Calculated properties

| Formula | Symmetry | System | Theory | Remark | Result |
|---|---|---|---|---|---|
| ordered Mg0.2Cd0.8O | I-4 | (100) facet, t_film = 15.7 Å | PBEsol | - | mean distance to the nearest neighbour 2.060 Å; distance between the film's outermost nuclei 14.68 Å; shortest distance between two atoms 1.939 Å |
| Br2FY | - | neutral vacant Y site in a sheet, supercell size: 36 atoms | AM05 | - | net spin moment of the cell 1 μB; largest spin moment on one atom 0.247 μB |
| A15 GeNb3 | - | vanadium atom occupying a Ge lattice site, substitution level 1/8 | PBEsol | - | substitution energy 0.82 eV |
| hcp Al | P63/mmc | Ga substituting for Al, 1 in 48 | r2SCAN | - | lattice constant a 2.811 Å; lattice constant c 4.688 Å; mean distance from the doped site to its 12 nearest neighbours 2.839 Å; change in volume per atom 0.174 % |
| Cl3Co | P-31m | freestanding sheet, 2 monolayers | r²SCAN+rVV10 | - | calculated band gap 1.71 eV |
| Co3GaTi2 | P-3m1 | (10-10) facet, t_film = 3.5 Å | PBEsol | - | surface energy 2.53 J/m2 |
| ordered In0.375Ga0.625As | R3m | neutral vacant As site (site 6 of 8), 48-atom cell, chemical potentials of the pure elements | PBEsol | doubtful: the cells may differ in a second way, such as a distortion that only some of them made, so their differences needn't come from the stated change | defect formation energy 3.02 eV |
| Mg4RhAu2Ag | R-3m | (11-20) surface, 11.3 Å film | PET-MAD-S 1.6 (machine-learned potential) | - | surface energy 1.10 J/m2 |
| Au2Sb | P63/mmc | (11-20) surface, 6.2 Å film | rev-vdW-DF2 | - | work function 4.88 eV |
| ordered GaSe0.5S0.5 | P-6m2 | Hg atom occupying a Ga lattice site (site 2 of 4), substitution level 1/24 | LDA | doubtful | net spin moment of the cell 0.001 μB; largest spin moment on one atom 0.000 μB |
| PdTe2 | P-3m1 | Zr atom occupying a Pd lattice site, substitution level 1/9 | HSE12 | - | density of states within about 0.4 eV of the Fermi level 0.339 states/eV per atom |
| Cd3MgSSe3 | Cm | - | LDA | doubtful: it includes the strain energy of another functional's geometry | energy of formation -0.74 eV/atom |